Simulation summary

Crystal & Symmetry & Method & Result \\
\hline
Na2InPuI6 & R3, No. 146 & r2SCAN+rVV10 & magnetization 0.14 T \\
CsAlW$_{2}$O$_{8}$ & P$\bar{3}$m1 & r2SCAN & conduction-band effective mass parallel to the ab plane 5.3 m_0; electron effective mass along the c axis 5.2 m_0 \\
Cs$_{3}$Eu$_{2}$I$_{2}$Br$_{5}$ & I4/mmm & r2SCAN+rVV10 & conduction-band effective mass parallel to the ab plane 0.40 m_0 \\
HfTi$_{2}$C$_{2}$ & R$\bar{3}$m & r2SCAN & average Bader volume of Hf 11.1 Å^3; average Bader volume of Ti 13.6 Å^3; average Bader volume of C 13.8 Å^3 \\
MgZrRh & P4/nmm & r2SCAN & Zr 4d partial density of states at the Fermi level per eV per Zr atom 0.74; Rh 4d partial density of states at the Fermi level per eV per Rh atom 0.29 \\
BiSb$_{2}$ & P$\bar{3}$m1 & r2SCAN+rVV10 & small-sphere absorption in water over the 400–700 nm range 7.1 μm²/μm³; small-sphere absorption in water over the 700–1350 nm range 2.2 μm²/μm³ \\
Zr$_{2}$ON$_{2}$ & P1 & r2SCAN & hole effective mass m$_{h}$* at 16° to the [1$\bar{1}$1] axis 1.4 m_0; hole effective mass at 20 degrees from the direction perpendicular to the ab plane 2.6 m_0; hole effective mass m$_{h}$* at 9° to the [110] axis 5.1 m_0 \\
CaGdAl$_{3}$O$_{7}$ & P2$_{1}$ & r2SCAN & electron effective mass m$_{n}$* (density of states) 8.6 m_0; effective density of states for electrons at T = 300 K 6.3e+20 cm⁻³; CB1–CB2 separation within the CBM spin channel 0.00 eV; energy distance to the bottom of the conduction band of opposite spin 0.02 eV; hole effective mass m$_{h}$* 8.6 m_0; density-of-states mass m$_{d}$* for holes 7.7 m_0 \\
GeTaF7 & P21/m & r2SCAN+rVV10 & mean Bader effective charge Q$_{B}$ of Ge 1.62 e; mean Bader effective charge Q$_{B}$ of Ta 3.27 e; mean Bader effective charge Q$_{B}$ of F -0.70 e \\
Na2Nb3Cl9 & C2/m & r2SCAN+SOC & E$_{g}$ (r2SCAN+SOC) 1.10 eV \\
Cs$_{2}$Pb(NO$_{3}$)$_{2}$Cl$_{2}$ & I4$_{1}$/amd & r2SCAN & cesium electric field gradient (V$_{zz}$) -9.09 ×10²¹ V/m²; EFG asymmetry (Cs) 0.32; abs(C$_{Q}$) for Cs 0.754 MHz; Cs NQR frequency ν$_{NQR}$ (highest line) 0.160 MHz; lead electric field gradient (V$_{zz}$) 13.1 ×10²¹ V/m²; EFG asymmetry (Pb) 0.00 \\
YRhCu & Cmcm & r2SCAN & product of resistivity and electron mean free path along the least favourable axis 18.2 ×10⁻¹⁶ Ω m² \\